{"compound": "slab model of the tetragonal ZrO2 (101) surface (P42/nmc, free-standing, 6 cation layers)", "system": "indices referred to a 3.6 × 3.6 × 5.2 Å cell, clean surfaces, 1 Ba substituting for Zr and 1 O vacancy per 45 Å² surface cell, dopants in the second cation layer from the surface", "method": "r²SCAN+rVV10", "remark": "not checked against measurements", "mean Ba ECoN": 8.5, "average nearest-neighbor bond length of Ba [Å]": 2.624, "mean Ba Bader charge [e]": 1.55, "shortest Ba–V_O distance [Å]": 1.77, "average bond vector change in regions remote from the dopants [Å]": 0.06}